Computed values

Within DFT-LDA, Sn2MgO4 in R3m, rhombohedral is found to have a mass density of 5.756 g cm⁻³, an average nearest-neighbor distance ⟨dNN⟩ of 2.105 angstrom, a lattice parameter along the a axis of 6.586 angstrom, a lattice constant c of 15.01 angstrom and a shortest Sn nearest-neighbor distance of 2.120 angstrom.
InTe in P-6m2, hexagonal was studied in PBE+D3(BJ), where its mass density equals 5.720 g cm⁻³, its average nearest-neighbor distance ⟨dNN⟩ equals 2.825 angstrom, its lattice parameter along the a axis equals 4.323 angstrom, its lattice constant c equals 17.39 angstrom and its ⟨d⟩ from the Te site to its 3 NNs equals 2.861 angstrom. Measurements on InTe (I4/mcm) find a density of 6.29 g/cm³ (298 K).
ScYGa2N4 in R3m was studied in DFT (PBE), where its mass density equals 5.978 g cm⁻³, its average nearest-neighbor distance ⟨dNN⟩ equals 2.230 angstrom, its lattice parameter along the a axis equals 3.207 angstrom and its ⟨d⟩ from the Y site to its 6 NNs equals 2.352 angstrom.
InHf3N4 in Pm-3m, cubic was studied in DFT (PBE), where its mass density equals 11.97 g cm⁻³, its average nearest-neighbor distance ⟨dNN⟩ equals 2.305 angstrom, its lattice parameter along the a axis equals 4.609 angstrom and its ⟨d⟩ from the Hf site to its 6 NNs equals 2.305 angstrom.
Within r2SCAN meta-GGA, InCsI4 in Cmmm, orthorhombic is found to have a mass density of 4.029 g cm⁻³, an average nearest-neighbor distance ⟨dNN⟩ of 3.051 angstrom, a lattice parameter along the a axis of 11.65 angstrom, a lattice constant b of 11.84 angstrom, a lattice constant c of 4.515 angstrom and a ⟨d⟩ from the In site to its 6 NNs of 2.968 angstrom.
Within DFT (PBE), Fe2CaBaO6 in P4/mmm, tetragonal is found to have a mass density of 5.478 g cm⁻³, an average nearest-neighbor distance ⟨dNN⟩ of 2.077 angstrom, a lattice parameter along the a axis of 3.888 angstrom, a lattice constant c of 7.723 angstrom and a ⟨d⟩ from the Ba site to its 12 NNs of 2.805 angstrom.
H3ScO3 in P21/c, monoclinic was studied in PBE+D3(BJ), where its mass density equals 2.527 g cm⁻³, its average nearest-neighbor distance ⟨dNN⟩ equals 1.150 angstrom, its lattice parameter along the a axis equals 4.816 angstrom, its lattice constant b equals 9.621 angstrom, its lattice constant c equals 5.532 angstrom and its interaxial angle β in the conventional cell equals 100.2 degrees. Measurements on H3ScO3 (Im-3) find a density of 2.65 g/cm³.
CrMoGe2S2 in P2/m, monoclinic was studied in DFT (PBEsol) (remark: not the ground state), where its mass density equals 5.786 g cm⁻³, its average nearest-neighbor distance ⟨dNN⟩ equals 2.352 angstrom, its lattice parameter along the a axis equals 6.039 angstrom, its lattice constant b equals 2.837 angstrom, its lattice constant c equals 6.050 angstrom and its interaxial angle β in the conventional cell equals 98.33 degrees.
Within DFT (PBE), Al3Ga5N8 in Cm, monoclinic (ordered, space group Cm, 50% unlike pairs) is found to have a mass density of 4.960 g cm⁻³, an average nearest-neighbor distance ⟨dNN⟩ of 1.923 angstrom, a lattice parameter along the a axis of 11.03 angstrom, a lattice constant b of 6.366 angstrom, a lattice constant c of 5.166 angstrom and an interaxial angle β in the conventional cell of 90.04 degrees.
Within DFT (PBEsol), Sn2SSe in P21/m, monoclinic is found to have a mass density of 5.878 g cm⁻³ and an average nearest-neighbor distance ⟨dNN⟩ of 2.672 angstrom.
ScBr2 in Fm-3m, cubic was studied in DFT (PBEsol), where its mass density equals 4.584 g cm⁻³, its average nearest-neighbor distance ⟨dNN⟩ equals 2.888 angstrom, its lattice parameter along the a axis equals 6.670 angstrom and its ⟨d⟩ from the Br site to its 4 NNs equals 2.888 angstrom.
Within rev-vdW-DF2, AlBNAs in P3m1, trigonal is found to have a mass density of 3.765 g cm⁻³, an average nearest-neighbor distance ⟨dNN⟩ of 1.938 angstrom, a lattice parameter along the a axis of 3.137 angstrom, a lattice constant c of 19.67 angstrom and a mean distance between the Al site and its first-shell neighbors of 1.852 angstrom.
TiOS in F-43m was studied in DFT (PBE), where its mass density equals 3.805 g cm⁻³, its average nearest-neighbor distance ⟨dNN⟩ equals 2.387 angstrom, its lattice parameter along the a axis equals 5.512 angstrom and its ⟨d⟩ from the Ti site to its 8 NNs equals 2.387 angstrom.
Al4GeO8 in C2/m, monoclinic was studied in DFT (PBEsol), where its mass density equals 3.954 g cm⁻³, its average nearest-neighbor distance ⟨dNN⟩ equals 1.801 angstrom, its lattice parameter along the a axis equals 11.73 angstrom, its lattice constant b equals 2.924 angstrom, its lattice constant c equals 9.162 angstrom and its interaxial angle β in the conventional cell equals 124.4 degrees. When Al4GeO8 (phase not stated) is measured, the density is 3.63 g/cm³.
ZnMgO2 in Pmn21, orthorhombic was studied in DFT (PBE), where its mass density equals 4.119 g cm⁻³, its average nearest-neighbor distance ⟨dNN⟩ equals 1.990 angstrom, its lattice parameter along the a axis equals 3.301 angstrom, its lattice constant b equals 5.672 angstrom, its lattice constant c equals 5.241 angstrom and its ⟨d⟩ from the Mg site to its 4 NNs equals 1.990 angstrom.
Within DFT (PBEsol), InTaO4 in P-4m2 is found to have a mass density of 8.928 g cm⁻³, an average nearest-neighbor distance ⟨dNN⟩ of 2.026 angstrom, a lattice parameter along the a axis of 3.510 angstrom, a lattice constant c of 5.432 angstrom and a ⟨d⟩ from the In site to its 4 NNs of 2.093 angstrom.
Nb2LiCsS6 in R32, rhombohedral was studied in DFT (PBEsol), where its mass density equals 4.050 g cm⁻³, its average nearest-neighbor distance ⟨dNN⟩ equals 2.508 angstrom, its lattice parameter along the a axis equals 6.667 angstrom, its lattice constant c equals 16.55 angstrom and its ⟨d⟩ from the S site to its 2 NNs equals 2.434 angstrom.
B2 ZnNi (-1.2% axial strain in the [001] direction) was studied in DFT (PBE), where its mass density equals 8.555 g cm⁻³, its average nearest-neighbor distance ⟨dNN⟩ equals 2.501 angstrom, its distance from nickel to the closest atom in its first coordination shell equals 2.501 angstrom and its maximum first-shell Ni–neighbour separation r_max equals 2.501 angstrom.
Li2NbBiO6 in R3 was studied in DFT (PBE), where its mass density equals 5.558 g cm⁻³, its average nearest-neighbor distance ⟨dNN⟩ equals 2.031 angstrom, its lattice parameter along the a axis equals 5.404 angstrom, its lattice constant c equals 14.59 angstrom and its ⟨d⟩ from the Bi site to its 6 NNs equals 2.157 angstrom.
Within PBE+D3(BJ), AlBAs2 in Amm2 is found to have a mass density of 3.741 g cm⁻³, an average nearest-neighbor distance ⟨dNN⟩ of 2.085 angstrom, a lattice parameter along the a axis of 6.905 angstrom, a lattice constant b of 3.652 angstrom, a lattice constant c of 19.82 angstrom and a mean distance between the As site and its first-shell neighbors of 2.079 angstrom.
Within DFT (PBEsol), PbGe2 in P-3m1, trigonal is found to have a mass density of 6.839 g cm⁻³, an average nearest-neighbor distance ⟨dNN⟩ of 2.535 angstrom, a lattice parameter along the a axis of 4.304 angstrom, a lattice constant c of 10.67 angstrom and a ⟨d⟩ from the Pb site to its 4 NNs of 2.759 angstrom.
Within DFT (PBEsol), InGaO3 in Cm, monoclinic is found to have a mass density of 6.445 g cm⁻³, an average nearest-neighbor distance ⟨dNN⟩ of 1.955 angstrom, a lattice parameter along the a axis of 12.19 angstrom, a lattice constant b of 3.179 angstrom, a lattice constant c of 6.434 angstrom and an interaxial angle β in the conventional cell of 106.1 degrees.
Within rVV10, SbB3N4 in P-6m2 is found to have a mass density of 3.747 g cm⁻³, an average nearest-neighbor distance ⟨dNN⟩ of 1.740 angstrom, a lattice parameter along the a axis of 3.011 angstrom, a lattice constant c of 11.86 angstrom and a ⟨d⟩ from the Sb site to its 3 NNs of 1.739 angstrom.
Within rev-vdW-DF2, YbGePBr in R3m, rhombohedral is found to have a mass density of 5.939 g cm⁻³, an average nearest-neighbor distance ⟨dNN⟩ of 2.698 angstrom, a lattice parameter along the a axis of 3.865 angstrom, a lattice constant c of 23.12 angstrom and a ⟨d⟩ from the Br site to its 3 NNs of 2.839 angstrom.
Within DFT (PBEsol), CdHg2STe2 in Imm2, orthorhombic is found to have a mass density of 7.106 g cm⁻³, an average nearest-neighbor distance ⟨dNN⟩ of 2.693 angstrom, a lattice parameter along the a axis of 4.474 angstrom, a lattice constant b of 4.479 angstrom, a lattice constant c of 18.68 angstrom and a ⟨d⟩ from the Cd site to its 4 NNs of 2.687 angstrom.
berndtite (SnS2) in P-3m1, trigonal was studied in PBE+D3(BJ), where its mass density equals 4.486 g cm⁻³, its average nearest-neighbor distance ⟨dNN⟩ equals 2.585 angstrom, its lattice parameter along the a axis equals 3.671 angstrom, its lattice constant c equals 5.797 angstrom and its shortest Sn nearest-neighbor distance equals 2.585 angstrom. As measured, it has a density of 4.5 g/cm³ (288 to 298 K) and a = 3.639, c = 5.868 Å (berndtite C6).
Within DFT (PBEsol), GeSi4C5 in P3m1, trigonal is found to have a mass density of 3.819 g cm⁻³, an average nearest-neighbor distance ⟨dNN⟩ of 1.895 angstrom, a lattice parameter along the a axis of 3.109 angstrom, a lattice constant c of 12.72 angstrom and a ⟨d⟩ from the Ge site to its 4 NNs of 1.942 angstrom.
Within DFT (PBE), PbTiO3 in P4/mbm is found to have a mass density of 8.051 g cm⁻³, an average nearest-neighbor distance ⟨dNN⟩ of 2.145 angstrom, a lattice parameter along the a axis of 5.613 angstrom, a lattice constant c of 3.969 angstrom and a shortest Pb nearest-neighbor distance of 2.786 angstrom. Experiment gives PbTiO3 (P4mm) a density of 7.9 g/cm³ (single crystal).
half-Heusler TaFeSb in F-43m (-1% biaxial strain in the (001) plane) was studied in DFT (PBEsol), where its mass density equals 11.83 g cm⁻³, its average nearest-neighbor distance ⟨dNN⟩ equals 2.538 angstrom, its distance from tantalum to the closest atom in its first coordination shell equals 2.538 angstrom, its maximum first-shell Ta–neighbour separation r_max equals 2.538 angstrom and its lattice strain Δd/d0 of the (001) planes equals 0.642 %.
MgSc2S4 in Fd-3m (started as I-42d) was studied in r2SCAN meta-GGA, where its mass density equals 2.656 g cm⁻³, its average nearest-neighbor distance ⟨dNN⟩ equals 2.488 angstrom, its lattice parameter along the a axis equals 10.66 angstrom and its shortest Sc nearest-neighbor distance equals 2.588 angstrom. When it is measured, a = 10.63 Å (spinel).
Within r2SCAN+D3(BJ), H12CuSiN2O6 in P-1, triclinic is found to have a mass density of 2.595 g cm⁻³, an average nearest-neighbor distance ⟨dNN⟩ of 1.076 angstrom, a lattice parameter along the a axis of 4.584 angstrom, a lattice constant b of 5.243 angstrom, a lattice constant c of 6.367 angstrom and a ⟨d⟩ from the Si site to its 6 NNs of 1.796 angstrom.
ZrSi4C3Ge2 in P3m1, trigonal was studied in rVV10, where its mass density equals 4.217 g cm⁻³, its average nearest-neighbor distance ⟨dNN⟩ equals 2.117 angstrom, its lattice parameter along the a axis equals 3.093 angstrom, its lattice constant c equals 18.30 angstrom and its mean distance between the Zr site and its first-shell neighbors equals 2.217 angstrom.